crystal & symmetry & theory & result \\
\hline
HfTi4S8 & R-3m & r²SCAN & states at the Fermi level per eV per atom of its element (Hf 5d) 0.35; states at the Fermi level per eV per atom of its element (Ti 3d) 1.26; states at the Fermi level per eV per atom of its element (S 3p) 0.096 \\
tetragonal CeNi$_2$Ge$_2$ & #139 & r²SCAN & states at the Fermi level per eV per atom of its element (Ce 5d) 0.73; states at the Fermi level per eV per atom of its element (Ce 4f) 1.52; states at the Fermi level per eV per atom of its element (Ni 3d) 0.86; states at the Fermi level per eV per atom of its element (Ge 4s) 0.037; states at the Fermi level per eV per atom of its element (Ge 4p) 0.35 \\
tetragonal BaAu$_2$GaGe & #129 & r²SCAN & states at the Fermi level per eV per atom of its element (Ba 5d) 0.54; states at the Fermi level per eV per atom of its element (Au 5d) 0.12; states at the Fermi level per eV per atom of its element (Ga 4s) 0.056; states at the Fermi level per eV per atom of its element (Ga 4p) 0.54; states at the Fermi level per eV per atom of its element (Ge 4s) 0.036; states at the Fermi level per eV per atom of its element (Ge 4p) 0.63 \\
cubic RhPdCuGe & #216 & r²SCAN & states at the Fermi level per eV per atom of its element (Rh 4d) 0.99; states at the Fermi level per eV per atom of its element (Pd 4d) 0.43; states at the Fermi level per eV per atom of its element (Cu 3d) 0.11; states at the Fermi level per eV per atom of its element (Ge 4s) 0.045; states at the Fermi level per eV per atom of its element (Ge 4p) 0.52 \\
V4Re & R-3m & r²SCAN & states at the Fermi level per eV per atom of its element (V 3d) 1.14; states at the Fermi level per eV per atom of its element (Re 5d) 0.30 \\
tetragonal YCu$_4$Au$_8$ & #139 & r²SCAN & states at the Fermi level per eV per atom of its element (Y 4d) 0.55; states at the Fermi level per eV per atom of its element (Cu 3d) 0.11; states at the Fermi level per eV per atom of its element (Au 5d) 0.074 \\
tetragonal Cr$_2$Fe$_5$ & #139 & r²SCAN & states at the Fermi level per eV per atom of its element (Cr 3d) 0.45; states at the Fermi level per eV per atom of its element (Fe 3d) 0.48 \\
orthorhombic YMnAl$_2$ & #63 & r²SCAN & states at the Fermi level per eV per atom of its element (Y 4d) 0.66; states at the Fermi level per eV per atom of its element (Mn 3d) 0.67; states at the Fermi level per eV per atom of its element (Al 3p) 0.27 \\
tetragonal TiPd$_5$Cu$_2$ & #139 & r²SCAN & states at the Fermi level per eV per atom of its element (Ti 3d) 0.81; states at the Fermi level per eV per atom of its element (Pd 4d) 0.10; states at the Fermi level per eV per atom of its element (Cu 3d) 0.097 \\
Ca2Au7Zn & P-4m2 & r²SCAN & states at the Fermi level per eV per atom of its element (Ca 3d) 0.36; states at the Fermi level per eV per atom of its element (Au 5d) 0.081; states at the Fermi level per eV per atom of its element (Zn 3d) 0.008 \\
tetragonal ScTaRu & #139 & r²SCAN & states at the Fermi level per eV per atom of its element (Sc 3d) 0.85; states at the Fermi level per eV per atom of its element (Ta 5d) 0.49; states at the Fermi level per eV per atom of its element (Ru 4d) 0.32 \\
tetragonal BaPd$_2$P$_2$ & #123 & r²SCAN & states at the Fermi level per eV per atom of its element (Ba 5d) 0.18; states at the Fermi level per eV per atom of its element (Pd 4d) 0.12; states at the Fermi level per eV per atom of its element (P 3p) 0.23 \\
cubic CaAg$_3$Rh$_4$O$_{12}$ & #204 & r²SCAN & states at the Fermi level per eV per atom of its element (Ag 4d) 0.080; states at the Fermi level per eV per atom of its element (Ca 3d) 0.003; states at the Fermi level per eV per atom of its element (Rh 4d) 0.75; states at the Fermi level per eV per atom of its element (O 2p) 0.19 \\
tetragonal MgNi$_2$In & #123 & r²SCAN & states at the Fermi level per eV per atom of its element (Ni 3d) 0.73; states at the Fermi level per eV per atom of its element (In 5s) 0.070; states at the Fermi level per eV per atom of its element (In 5p) 0.39 \\
tetragonal Ti$_4$VRh$_3$ & #139 & r²SCAN & states at the Fermi level per eV per atom of its element (Ti 3d) 0.28; states at the Fermi level per eV per atom of its element (V 3d) 0.75; states at the Fermi level per eV per atom of its element (Rh 4d) 0.21 \\
rhombohedral Ca$_2$Au$_5$Zn$_{12}$ & #166 & r²SCAN & states at the Fermi level per eV per atom of its element (Ca 3d) 0.57; states at the Fermi level per eV per atom of its element (Au 5d) 0.064; states at the Fermi level per eV per atom of its element (Zn 3d) 0.006 \\
tetragonal TiCuIn$_2$ & #123 & r²SCAN & states at the Fermi level per eV per atom of its element (Ti 3d) 1.11; states at the Fermi level per eV per atom of its element (Cu 3d) 0.092; states at the Fermi level per eV per atom of its element (In 5s) 0.014; states at the Fermi level per eV per atom of its element (In 5p) 0.16 \\
orthorhombic VP$_3$ & #44 & r²SCAN & states at the Fermi level per eV per atom of its element (V 3d) 0.20; states at the Fermi level per eV per atom of its element (P 3p) 0.018 \\
tetragonal Ca$_2$YIn$_3$ & #123 & r²SCAN & states at the Fermi level per eV per atom of its element (Ca 3d) 0.24; states at the Fermi level per eV per atom of its element (Y 4d) 0.70; states at the Fermi level per eV per atom of its element (In 5s) 0.037; states at the Fermi level per eV per atom of its element (In 5p) 0.33 \\
rhombohedral W$_2$Mn$_3$Fe & #166 & r²SCAN & states at the Fermi level per eV per atom of its element (W 5d) 0.67; states at the Fermi level per eV per atom of its element (Mn 3d) 0.68; states at the Fermi level per eV per atom of its element (Fe 3d) 0.60 \\
monoclinic FeRhAs$_4$ & #10 & r²SCAN & states at the Fermi level per eV per atom of its element (Fe 3d) 0.29; states at the Fermi level per eV per atom of its element (Rh 4d) 0.73; states at the Fermi level per eV per atom of its element (As 4s) 0.012; states at the Fermi level per eV per atom of its element (As 4p) 0.13 \\
rhombohedral Nb$_2$V$_3$Mo & #166 & r²SCAN & states at the Fermi level per eV per atom of its element (Nb 4d) 0.25; states at the Fermi level per eV per atom of its element (V 3d) 0.62; states at the Fermi level per eV per atom of its element (Mo 4d) 0.17 \\
Sc2ZrCo & P4/mmm & r²SCAN & states at the Fermi level per eV per atom of its element (Sc 3d) 0.44; states at the Fermi level per eV per atom of its element (Zr 4d) 0.98; states at the Fermi level per eV per atom of its element (Co 3d) 0.19 \\
rhombohedral Ce$_8$CN$_3$Cl$_4$ & #166 & r²SCAN & states at the Fermi level per eV per atom of its element (Ce 5d) 0.48; states at the Fermi level per eV per atom of its element (Ce 4f) 0.89; states at the Fermi level per eV per atom of its element (C 2p) 0.095; states at the Fermi level per eV per atom of its element (N 2p) 0.029; states at the Fermi level per eV per atom of its element (Cl 3p) 0.023 \\
hexagonal Zr$_3$Pd$_2$In$_3$ & #189 & r²SCAN & states at the Fermi level per eV per atom of its element (Zr 4d) 1.25; states at the Fermi level per eV per atom of its element (Pd 4d) 0.33; states at the Fermi level per eV per atom of its element (In 5s) 0.037; states at the Fermi level per eV per atom of its element (In 5p) 0.21 \\
Mg2PtAu & P4/mmm & r²SCAN & states at the Fermi level per eV per atom of its element (Pt 5d) 0.28; states at the Fermi level per eV per atom of its element (Au 5d) 0.051 \\
BaSrCuAl & R3m & r2SCAN+rVV10 & states at the Fermi level per eV per atom of its element (Ba 5d) 1.01; states at the Fermi level per eV per atom of its element (Sr 4d) 0.71; states at the Fermi level per eV per atom of its element (Cu 3d) 0.13; states at the Fermi level per eV per atom of its element (Al 3p) 1.35 \\
tetragonal La$_2$Ni$_3$IrGa$_4$ & #115 & r²SCAN & states at the Fermi level per eV per atom of its element (La 5d) 0.77; states at the Fermi level per eV per atom of its element (La 4f) 0.091; states at the Fermi level per eV per atom of its element (Ni 3d) 0.54; states at the Fermi level per eV per atom of its element (Ir 5d) 0.41; states at the Fermi level per eV per atom of its element (Ga 4s) 0.054; states at the Fermi level per eV per atom of its element (Ga 4p) 0.51 \\
orthorhombic WPt$_3$ & #59 & r²SCAN & states at the Fermi level per eV per atom of its element (W 5d) 1.01; states at the Fermi level per eV per atom of its element (Pt 5d) 0.37 \\
hexagonal Sc$_3$RhIr$_2$Sn$_3$ & #189 & r²SCAN & states at the Fermi level per eV per atom of its element (Sc 3d) 0.43; states at the Fermi level per eV per atom of its element (Rh 4d) 0.46; states at the Fermi level per eV per atom of its element (Ir 5d) 0.39; states at the Fermi level per eV per atom of its element (Sn 5s) 0.013; states at the Fermi level per eV per atom of its element (Sn 5p) 0.33 \\
monoclinic La$_4$GaTeS$_2$ & #10 & r2SCAN+rVV10 & states at the Fermi level per eV per atom of its element (S 3p) 0.066 \\
monoclinic HfZr$_2$Ni$_3$PdAs$_4$ & #6 & r²SCAN & states at the Fermi level per eV per atom of its element (Hf 5d) 0.20; states at the Fermi level per eV per atom of its element (Zr 4d) 0.27; states at the Fermi level per eV per atom of its element (Ni 3d) 0.17; states at the Fermi level per eV per atom of its element (Pd 4d) 0.088; states at the Fermi level per eV per atom of its element (As 4s) 0.006; states at the Fermi level per eV per atom of its element (As 4p) 0.072 \\